Simulation summary

When the Al(CH$_{3}$)$_{3}$ adsorbate on Rh(211) is calculated with detailed balance with unit sticking on r2SCAN+rVV10//rev-vdW-DF2 (remark: the same calculation in rev-vdW-DF2 missed its lab check on binding energies; some starts fell apart, so it may be short-lived; the slab's lower magnetic state isn't used), the log10 of the desorption rate constant in s⁻¹ (200 °C) is -11.2, the log10 of the desorption rate constant in s⁻¹ (300 °C) is -6.0 and the log10 of the desorption rate constant in s⁻¹ (400 °C) is -2.4.
When O vacancy in amorphous In–Ga–Zn–O with a cation ratio In:Ga:Zn of 4:1:1 (model 1 (174 atoms/cell), Fermi level at E$_{C}$, reservoir ½O$_{2}$) is calculated with HSE (remark: a learned potential made the glass; not checked against measurements; the highest saddle's energy is only estimated), the lowest formation energy plus long-range migration barrier (charge +2) is 2.58 eV.
When Si on Al's site next to interstitial H in alpha-Al2O3 (R-3c) (charge -1, spin 1/2, about C3 symmetry, nucleus: O with 4 Al at 1.85 to 1.98 Å, 3.94 Å from the atom with the most spin, mean of 3 alike) is calculated with DD-PBE0 on HSE06 geometries, the isotropic ¹⁷O hyperfine coupling a is -4.27 MHz, the axial ¹⁷O hyperfine coupling b (A∥ = a + 2b) is -0.44 MHz, the quadrupole coupling eQVzz/h of ¹⁷O is 2.33 MHz and the net spin on the atom (in its Voronoi cell) is 0.003 electrons.
When tricarbonyl(trimethylenemethane)ruthenium adsorbed on clean (111) facet of Ir (surface cell area 1.02 nm²) is calculated with transition-state theory on rev-vdW-DF2//r2SCAN+rVV10 (remark: this method missed its lab check on desorption; the adsorbed molecule has a nearly broken bond), the Arrhenius activation energy of molecular desorption (250 °C) is 2.95 eV, the log10 of the rate constant of molecular desorption in s⁻¹ (150 °C) is -16.5, the log10 of the rate constant of molecular desorption in s⁻¹ (250 °C) is -9.7, the log10 of the rate constant of molecular desorption in s⁻¹ (350 °C) is -5.2 and the log10 of the rate constant of molecular desorption in s⁻¹ (450 °C) is -1.9.
We ran r2SCAN+rVV10 on the P21/c phase of HfO$_{2}$ (-2% biaxial strain relative to the polar phase's (011) plane, lowest-energy orientation for this phase) (remark: not checked against measurements) and found that its shortest edge of the pseudocubic cell is 5.115 Å, its middle edge of the pseudocubic cell is 5.126 Å and its longest edge of the pseudocubic cell is 5.370 Å.
We ran r2SCAN+rVV10 on sphalerite-structure AlN:La (8.33 at.% of cations) (σ = 0, single SQS configuration, Al$_{44}$La$_{4}$N$_{48}$) (remark: not checked against measurements) and found that its energy relative to the wurtzite phase is 13.0 meV per formula unit.
When the reaction WF6 → WF5* + F* at a full inhibitor layer of bis(dimethylamino)dimethylsilane (bound by SiMe2(NMe2)2 + H* → SiC4H12N* + C2H7N; 2.1 per nm²) on amorphous SiO$_{2}$ film surface with an areal OH density of 4.1/nm² (10 Pa gas pressure, 1.45 nm² cell) is calculated with transition-state theory on HSE06-D3(BJ)//r2SCAN+rVV10 (remark: not checked against measurements; a product has no bond to the surface, and might desorb; a surface atom is drawn up, over an unknown barrier; an unconfirmed saddle; one patch of a glass that a learned potential made; the product can fall back, so it assumes a further step that takes 1 s; the slab has a lower form; with estimated vibrations), the log10 of the net rate per site in s⁻¹, ignoring competing reactions (250 °C) is -13.5, the log10 of the net rate per site in s⁻¹, ignoring competing reactions (400 °C) is -10.8 and the log10 of the net rate per site in s⁻¹, ignoring competing reactions (550 °C) is -9.7.
When atomic Cl/GaP(110), clean surface (coverage of 0.80 nm⁻²) is calculated with r2SCAN+rVV10, the shortest bond from adsorbate Cl to surface Ga is 2.17 Å.
When an isolated pair of neutral H atoms (lowest electronic state found, classical scattering by the repulsive part of the potential, by centre-of-mass energy) is calculated with scalar-relativistic Hartree-Fock (remark: not checked against measurements), the momentum-transfer cross section (at 100 eV) is 0.0548 Å².
We ran scalar-relativistic LDA on an isolated pair of neutral C and P atoms (lowest electronic state found, head-on collision, by centre-of-mass energy) (remark: not checked against measurements) and found that its distance of closest approach (at 1 eV) is 1.175 Å, its distance of closest approach (at 3 eV) is 1.143 Å, its distance of closest approach (at 10 eV) is 1.060 Å, its distance of closest approach (at 30 eV) is 0.922 Å, its distance of closest approach (at 100 eV) is 0.685 Å and its distance of closest approach (at 300 eV) is 0.4717 Å.
When gaseous TiOF (name: fluorooxotitanium) is calculated with PBE0-D3(BJ)//ωB97X-D3(BJ) (remark: not checked against measurements), the vertical ionization energy is 8.63 eV, the adiabatic ionization energy is 7.89 eV and the vertical electron affinity is 1.37 eV.
When polar o-ZrO$_{2}$ with 3.12% of the cations replaced by Mg and 1.56% of the O sites left vacant as compensation ((001) growth plane, -2% biaxial strain, disorder represented by a single quasi-random Zr$_{31}$MgO$_{63}$ supercell) is calculated with GGA-PBEsol (remark: not checked against measurements), the theoretical band gap (counting any defect levels) is 3.6 eV.
We ran r2SCAN+rVV10 on polar o-Hf$_{0.5}$Zr$_{0.5}$O$_{2}$ with 3.12% of the cations replaced by Zn and 1.56% of the O sites left vacant as compensation ((001) growth plane, +2% biaxial strain, disorder represented by a single quasi-random Zr$_{16}$Hf$_{15}$ZnO$_{63}$ supercell) (remark: not checked against measurements) and found that its mean static permittivity (at fixed strain) is 25.2, its static permittivity normal to the film (at fixed strain) is 26.4, its mean optical permittivity is 4.84, its static permittivity along the long axis a (at fixed strain) is 21.0, its static permittivity along b (at fixed strain) is 28.2 and its static permittivity along the polar axis c (at fixed strain) is 26.4.
When a gain peak (mostly the Ge-H stretch of GeH bonded to two Ge) in the infrared difference spectrum (after less before, reacting groups only, field normal to the surface, 20 cm-1 line width) of the step GeH3* → GeH* + H2(g) (at two bonded surface atoms (Ge-GeH3 and Ge-H)) on Si(110) slab with H atoms on the remaining surface sites (1.3 nm² surface cell) is calculated with r2SCAN+rVV10 (remark: the product may have lower forms), the harmonic wavenumber is 1921 cm-1.
When an O atom (bonded to 1 In, 1 Ga and 1 Zn; to 1 In, 1 Ga and 2 Zn without the defect; 2.98 Å from the defect) at an O vacancy (charge +2; the missing O was bonded to 1 In and 3 Zn; nearest metals Zn at 2.2 Å, In at 2.2 Å, Zn at 2.4 Å, Zn at 2.5 Å and Zn at 3.3 Å) in amorphous InGaZnO4 is calculated with r²SCAN (remark: such values missed their lab check; a learned potential made the glass), the quadrupole coupling C_Q of ¹⁷O is 5.38 MHz and the field-gradient asymmetry η is 0.57.
We ran optB88-vdW//rev-vdW-DF2 on bond scission in COOH* giving CO* and OH* on C49-TiSi$_{2}$(021) terminated by Si atoms (lattice constants a < c < b) (remark: not checked against measurements) and found that its reaction energy (each species adsorbed separately) is -0.81 eV.